| crystal | method | nearest Ta neighbor distance at the minimum-energy binding site [Å] | height above the topmost atom of the clean surface at the most stable adsorption site [Å] | Bader charge in the ground-state adsorption site [e] | absolute value of the Hirshfeld-projected spin moment on the adatom, most stable site [μB] |
|---|---|---|---|---|---|
| lone N ad-atom on Ta(110) | r2SCAN+rVV10 | 2.02 | 0.27 | -1.73 | 0.00 |